{"formula": "ZnO (P63mc) at a doping level of 1.2×10²¹ cm⁻³ (2.78% substitution of Zn by La)", "case": "periodic neutral impurities, r2SCAN lattice of the undoped host, spin-orbit coupling neglected", "xc": "HSE06 on r2SCAN geometries", "remark": "this method missed its lab check", "calculated bandgap shift of the undoped host with the same number of added electrons and a uniform compensating background [eV]": -0.136, "absorption-edge blueshift for the pristine host with as many added electrons and a uniform compensating background [eV]": 1.223, "electron optical effective mass (undoped host, same electron concentration, jellium background) [mₑ]": 0.437, "unscreened plasma frequency of the undoped host with the same number of electrons in a jellium background [eV]": 1.93}
{"formula": "the gas-phase ion-pair formation e⁻ + C2HCl3 → CCl2CCl⁺ + H⁻ + e⁻", "case": "parent molecule: trichloroethylene", "xc": "r2SCAN-D4//ωB97X-D3(BJ)", "remark": "not checked against measurements", "thermodynamic threshold (T = 0 K) [eV]": 12.55}
{"formula": "clean Y₂O₃(111), bixbyite (D5_3) structure", "case": "reaction Y(acac)2* + Hacac(g) → Y(acac)3* + H* (on O) at a top Y atom (originally bonded to 5 O), surface area of 1.94 nm² per cell", "xc": "ωB97M-V//r2SCAN+rVV10", "remark": "not checked against measurements; a state may be metastable", "ΔE_rxn for the ligand-uptake step [eV]": -2.29}
{"formula": "amorphous In-Ga-Zn oxide (In:Ga:Zn = 3:2:1)", "case": "Ga atom (neighbours O at 1.85, 1.85 and 1.89 Å; H at 1.60 Å; nearest metal Ga at 3.03 Å; 1.6 Å from the defect) at an O vacancy holding one H (charge +1; as H on metal; the missing O was bonded to 2 In, 1 Ga and 1 Zn; nearest metals Ga at 1.9 Å, Zn at 2.5 Å, In at 2.7 Å, In at 3.1 Å and In at 3.6 Å)", "xc": "LAK ΔSCF on r2SCAN geometries", "remark": "not checked against measurements; a learned potential made the glass; without the cell's charged background, about 0.2 eV higher per unit of positive charge", "EB(Ga 2p) − ⟨EB(Ga 2p, defect-free film)⟩ [eV]": -0.13}
{"formula": "gas-phase dissociative electron attachment e⁻ + Cr(acac)3 → Cr(acac)2⁻ + acac", "case": "acac: acetylacetonato", "xc": "PBE0-D3(BJ)//ωB97X-D3(BJ)", "remark": "not checked against measurements", "thermodynamic threshold (T = 0 K) [eV]": 2.94}
{"formula": "Ru(0001)-(2×2) with 0.25 ML of O in hcp sites", "case": "C atom (bonded to O and Ru, and to 3 Ru of the surface; one of 3 alike) of intact adsorbed tricarbonyl(2,3-dimethylbutadiene)ruthenium, surface coverage 0.99 nm⁻²", "xc": "PBEsol ΔSCF on r2SCAN+rVV10 geometries", "remark": "not checked against measurements; at best metastable, as a reacted form is lower", "C 1s XPS chemical shift vs. C bonded to O and Ru in the free Ru(dmbd)(CO)₃ molecule, corrected by adding the bare surface's work function [eV]": -2.04}
{"formula": "Mo(110) clean surface", "case": "reaction Ta(NMe2)5 → Ta(NMe2)4* + NMe2* (dissociative adsorption), A = 1.12 nm² per surface cell", "xc": "r2SCAN+rVV10", "zero-point energy correction to the reaction energy from the separated reactants to the product [eV]": -0.06}
{"formula": "gas-phase ion-pair formation e⁻ + SiCl(OMe) → Si(OMe)⁺ + Cl⁻ + e⁻", "xc": "B2GP-PLYP-D3(BJ)//ωB97X-D3(BJ)", "remark": "not checked against measurements", "thermodynamic threshold (T = 0 K) [eV]": 7.23}